* YPdAuIn (#216): vdW-DF3-opt2 electronic density of states near the Fermi level (within about 0.2 eV) 0.524 states/eV per atom, average electron speed at the Fermi level 6.838 10⁵ m/s
* TiNbV(110) surface (#129), 8.9 Å film: r2SCAN electronic density of states near the Fermi level (within about 0.2 eV) 1.394 states/eV per atom
* Pt2Au(0001) surface (#164), 20.9 Å film: r2SCAN electronic density of states near the Fermi level (within about 0.2 eV) 1.055 states/eV per atom
* TiV3 (P4/nmm), (100) surface, 8.9 Å film: HSE06 electronic density of states near the Fermi level (within about 0.2 eV) 0.803 states/eV per atom
* BaPtGa(100) surface (#129), 4.6 Å film: rev-vdW-DF2 (remark: doubtful) electronic density of states near the Fermi level (within about 0.2 eV) 0.635 states/eV per atom
* BaSr2Au6(10-10) surface (#191), 7.1 Å film: PBEsol (remark: doubtful) electronic density of states near the Fermi level (within about 0.2 eV) 0.266 states/eV per atom
* Ta2Mo3 (#166): optB86b-vdW electronic density of states near the Fermi level (within about 0.2 eV) 0.490 states/eV per atom
* MgSc5Ni4 (P4/mmm), (110) surface, 8.9 Å film: SG4 electronic density of states near the Fermi level (within about 0.2 eV) 0.780 states/eV per atom
* RuRh2(001) surface (#139), 11.3 Å film: r²SCAN+SOC electronic density of states near the Fermi level (within about 0.2 eV) 1.104 states/eV per atom
* Hf2Ta3VC6(100) surface (#12), 9.4 Å film: r²SCAN+SOC electronic density of states near the Fermi level (within about 0.2 eV) 0.419 states/eV per atom
* TaGe (P213), (001) surface, 10.2 Å film: r²SCAN+SOC electronic density of states near the Fermi level (within about 0.2 eV) 0.360 states/eV per atom
* HfIrGe(10-10) surface (#186), 11.0 Å film: optB88-vdW (remark: doubtful: the cells may differ in a second way, such as a distortion that only some of them made, so their differences needn't come from the stated change) electronic density of states near the Fermi level (within about 0.2 eV) 0.632 states/eV per atom